| compound | space group | functional | remark | result |
|---|---|---|---|---|
| (01-12) WHg7As7P6 surface | R3, rhombohedral | r2SCAN+rVV10 | may be polar | specific surface energy 0.40 J/m^2 |
| Li8MgNi | P4mm | r2SCAN | - | E_compound − E_competing phases 34 meV/atom; electronic DOS g(E_F) 0.44 per eV per atom |